scheelite-type lead molybdate, at 9 GPa by PBEsol => calculated energy band gap 1.96 eV